* Ti2Pt2C in No. 164: r²SCAN cell volume per atom 13.5 Å^3/atom
* EuLu6ZrMo12O48 in No. 1: r²SCAN cell volume per atom 20.0 Å^3/atom
* AgCdZnTe3 in No. 164: r²SCAN+rVV10 cell volume per atom 29.9 Å^3/atom
* BeZnP4 in No. 76: r²SCAN cell volume per atom 18.0 Å^3/atom
* Cu3Ga3Si5P8S4 in P1: HSE cell volume per atom 18.9 Å^3/atom
* Ag17PdF9 in No. 156: r²SCAN cell volume per atom 14.7 Å^3/atom
* Na16Hg3Te8 in I4/mmm: r²SCAN+rVV10 cell volume per atom 29.8 Å^3/atom
* Zn2SnGeN4 in No. 7: r²SCAN+rVV10 cell volume per atom 12.3 Å^3/atom
* Ti14Sn4TaMoO40 in No. 2: r²SCAN cell volume per atom 10.9 Å^3/atom
* LuTi2N2 in No. 71: GGA-PBEsol cell volume per atom 12.8 Å^3/atom
* CuHf8C4S8 in No. 156: r²SCAN cell volume per atom 17.8 Å^3/atom
* Cs12O3Te2 in P21/m: r²SCAN+rVV10 cell volume per atom 47.9 Å^3/atom
* Y2Sn3S6 in No. 12: HSE06+D3 cell volume per atom 24.5 Å^3/atom
* Hf4Ta3Pb2C6 in No. 164: r²SCAN cell volume per atom 14.8 Å^3/atom
* Hg13Se2 in No. 12, no spin: r²SCAN+rVV10 cell volume per atom 25.8 Å^3/atom
* Ac3MnSi5 in No. 43: r²SCAN cell volume per atom 24.0 Å^3/atom
* Zr6Pb2C3Bi4 in No. 12: r²SCAN cell volume per atom 23.3 Å^3/atom
* Cs3LuH6 in No. 12: HSE cell volume per atom 24.8 Å^3/atom
* In32GeBi30Te in No. 25: r²SCAN+rVV10 cell volume per atom 30.4 Å^3/atom
* CuZnTe2 in No. 160: optB86b-vdW cell volume per atom 26.7 Å^3/atom
* Al2Ge3O9 in P2/m: HSE cell volume per atom 9.5 Å^3/atom
* Rb2CuTaTe2Se2 in Fdd2: r²SCAN+rVV10 cell volume per atom 33.5 Å^3/atom
* MgBeC in P4/nmm: r²SCAN+rVV10 cell volume per atom 9.0 Å^3/atom
* Ti5Sn3F30 in P1: r²SCAN+U+rVV10 cell volume per atom 16.0 Å^3/atom